1. fluorinated (-111) facet of m-ZrO2 carrying 18.0 F per square nanometre, ligand transfer F* + BCl3 → Cl* + BFCl2, which hands Cl to a top Zr atom (originally bonded to 5 F and 3 O; already with 2 Cl in place of as many F), 1.33 nm² cell: r2SCAN+rVV10 (remark: the starting surface has a lower form; the surface is metastable, as it has a lower form) net Bader charge on the reacting Zr atom at the saddle point 2.62 e, net Bader charge on the reacting F atom at the saddle point -0.84 e, net Bader charge on the reacting B atom at the saddle point 2.17 e, net Bader charge on the reacting Cl atom at the saddle point -0.62 e
2. aqueous cleavage of the Si-O bond of SiH(SiH3)2-OH (a cluster model of silicon) by F⁻, 3 further explicit waters, etchant at 1 mol/L, associative path: DLPNO-CCSD(T)/CBS//B3LYP-D4 plus ωB97M-V/SMD solvation (remark: this method missed its lab check) effective activation Gibbs energy at 25 °C (maximum rise above the lowest preceding minimum, reactants included) 92.8 kJ mol⁻¹, log10 of the Eyring rate constant per bond (s⁻¹) at 25 °C and 1 M etchant -3.5
3. diamond cubic silicon, Bi_Si-B_Si pair, charge 0, C3v symmetry: PBEsol at r2SCAN's lattice B–Si separation averaged over 3 neighbours of the defect's boron atom (64-site supercell, single-k-point sampling) 2.058 Å
4. gaseous PCl2Br, name: bromodichlorophosphine: r2SCAN-D4//ωB97X-D3(BJ) (remark: not checked against measurements) AIE 9.37 eV, adiabatic electron affinity EA_ad 1.65 eV, vertical detachment energy (VDE) of the anion 3.58 eV
5. bare C54-phase TiSi2(001), surface Ti atom (bonded to 8 Si, and to O of the adsorbate; level with the adsorbate-free surface's top heavy atom; one of 2 alike) beside intact adsorbed acetic acid, coverage 0.64 per nm²: PBEsol ΔSCF on r2SCAN+rVV10 geometries (remark: its lab check passed, but had no case like this; the thin slab distorts; the surface is metastable, as it has a lower form) XPS chemical shift of Ti 2p3/2 from the substrate component 0.51 eV
6. amorphous In-Ga-O with In:Ga = 1:5, Ga atom (bonded to 4 O at 1.83 to 1.86 Å) (the 3rd highest in coupling of 3 such), defect-free, quenched sample 2: r2SCAN with semicore states (remark: such values missed their lab check; a learned potential made the glass) ⁷¹Ga quadrupolar coupling constant C_Q -19.2 MHz
7. the reaction AlH2Cl* → AlH2* + Cl* on Ru(0001): RPBE//rev-vdW-DF2 (remark: this method puts whole depositions too far uphill) energy of reaction with all species adsorbed separately 0.63 eV
8. reaction H2* + O* → OH* + H* on Si-terminated hexagonal MoSi2(10-11): r2SCAN+rVV10//rev-vdW-DF2 (remark: not checked against measurements) energy of reaction with all species adsorbed separately -0.75 eV